DFT results

[LDA] Co5Pd(10-10) [P-3m1, No. 164], 4.4 Å film (remark: doubtful: it includes the strain energy of another functional's geometry): surface energy = 2.93 J/m²
[r2SCAN] Ge6Si5C [Cm]: density = 4.142 g/cm³, mean distance to the nearest neighbour = 2.257 Å, lattice constant a = 14.17 Å, lattice constant b = 3.797 Å, lattice constant c = 9.126 Å, β of the conventional cell = 106.1 °
[PBEsol] Ga5AlN5P [Cm]: density of states within about 0.4 eV of the Fermi level = 0.028 states/eV per atom
[LAK] 4H-NbSe2 [P-6m2, No. 187], Br at the Se position (Br(Se)) (site 1 of 4), 1 in 24: density of states within about 0.4 eV of the Fermi level = 0.695 states/eV per atom
[PET-MAD-S 1.6+D3(BJ) (machine-learned potential)] H4NI phase III: shear modulus (Hill average) = 7.41 GPa, Young's modulus (Hill average) = 19.04 GPa, elastic constant C11 = 27.87 GPa, elastic constant C12 = 4.47 GPa, elastic constant C13 = 12.42 GPa, elastic constant C33 = 18.35 GPa
[PET-OMAD-S (machine-learned potential)] K2ICl [P4/mmm]: elastic Debye temperature = 164.9 K
[r²SCAN+D3(BJ)] CaMg2S3 [P-3m1, No. 164], neutral Ca-site vacancy (V(Ca)), 24-atom cell (remark: doubtful: the moment doesn't fit the electron count, so bands are partly filled on this k-mesh): net spin moment of the cell = 1.876 μB, largest spin moment on one atom = 0.153 μB
[N12] InAlSbAs [P3m1], (11-20) surface, 17.3 Å film: ionization potential = 4.50 eV
[HSE06] Sc3In2Al [P4/mmm], Cd substituting for In, 1 in 8: substitution energy = 0.33 eV
[HSE12s] NbAuAl(11-20) [P-6m2, No. 187], 8.7 Å film: density of states within about 0.2 eV of the Fermi level = 0.365 states/eV per atom
[MS-B86bl] HfSb2 [P4/nmm, No. 129], Ti at the Hf position (Ti(Hf)), 1 in 8: density of states within about 0.4 eV of the Fermi level = 0.361 states/eV per atom
[HISS] Sc2InF7 [Cmmm, No. 65], neutral F self-interstitial (F(i)), 30-atom cell (remark: doubtful): theoretical widest gap near the Fermi level = 2.768 eV